1. the reaction Ni(acac)2* → Ni(CH3C(O)CC(CH3)O)(acac)* + H* on Al/Ni-terminated NiAl(110) precovered with 1.8 acac per nm², 1.64 nm² cell, acac: acetylacetonate: rev-vdW-DF2 (remark: this method missed its lab check on clean surfaces' barriers; it binds differently on the clean surface) energy of the transition state less that on the clean surface, both relative to the gas -0.67 eV